{"compound": "PtInAl", "space_group": "P4/mmm", "method": "r²SCAN, for the best-conducting or the mean polarisation", "remark": "above a zero of ε1 at 2.83 eV that is too damped to count", "lowest plasmon energy for the electric field along the most conductive direction or averaged over directions [eV]": 14.79}
{"compound": "BaPt", "space_group": "P63/mmc", "method": "r²SCAN, for the best-conducting or the mean polarisation", "lowest plasmon energy for the electric field along the most conductive direction or averaged over directions [eV]": 7.66}
{"compound": "RaBaCu4As4", "space_group": "Cmmm", "system": "wavelength: 633, thickness: 10", "method": "PBEsol, for the best-conducting or the mean polarisation", "lowest plasmon energy for the electric field along the most conductive direction or averaged over directions [eV]": 1.55}
{"compound": "NiAs-type ZrTe", "space_group": "P63/mmc", "method": "r²SCAN+D4, for the best-conducting or the mean polarisation", "lowest plasmon energy for the electric field along the most conductive direction or averaged over directions [eV]": 18.08}
{"compound": "K3RhAs", "space_group": "P4/nmm", "method": "r²SCAN, for the best-conducting or the mean polarisation", "lowest plasmon energy for the electric field along the most conductive direction or averaged over directions [eV]": 5.02}
{"compound": "CaPd2Al2", "space_group": "I4/mmm", "method": "r²SCAN, for the best-conducting or the mean polarisation", "remark": "above a zero of ε1 at 7.34 eV that is too damped to count", "lowest plasmon energy for the electric field along the most conductive direction or averaged over directions [eV]": 11.77}
{"compound": "half-Heusler MgCuSn", "method": "r²SCAN, for the best-conducting or the mean polarisation", "lowest plasmon energy for the electric field along the most conductive direction or averaged over directions [eV]": 2.03}
{"compound": "LuNi2Si2", "space_group": "I4/mmm", "method": "r²SCAN, for the best-conducting or the mean polarisation", "remark": "above a zero of ε1 at 2.33 eV that is too damped to count", "lowest plasmon energy for the electric field along the most conductive direction or averaged over directions [eV]": 17.49}
{"compound": "TiAuAl", "space_group": "P63/mmc", "method": "r²SCAN+rVV10, for the best-conducting or the mean polarisation", "lowest plasmon energy for the electric field along the most conductive direction or averaged over directions [eV]": 15.02}
{"compound": "Li2ZnGe3", "space_group": "P3m1", "method": "r²SCAN, for the best-conducting or the mean polarisation", "lowest plasmon energy for the electric field along the most conductive direction or averaged over directions [eV]": 15.25}
{"compound": "delafossite palladium cobaltate", "method": "r²SCAN+rVV10, for the best-conducting or the mean polarisation", "lowest plasmon energy for the electric field along the most conductive direction or averaged over directions [eV]": 8.77}
{"compound": "Pd2In3", "space_group": "P-3m1", "system": "wavelength: 633, thickness: 10", "method": "PBEsol, for the best-conducting or the mean polarisation", "remark": "above a zero of ε1 at 1.31 eV that is too damped to count", "lowest plasmon energy for the electric field along the most conductive direction or averaged over directions [eV]": 11.74}